Computed values

At the r²SCAN+rVV10 level, the reaction Ti-O + H2 → Ti-H + H-O of one molecule with one Ti-O bond in amorphous TiO2 (at one 2.22 Å bond picked as typical, with the attacked Ti bonded to 6 O, and the leaving O to 4 Ti at angles of 101°, 109° and 141° to the bond, before the molecule comes) (remark: a learned potential made the glass) shows a Bader charge of the attacked Ti of 2.27 e and a Bader charge of the leaving O of -1.22 e.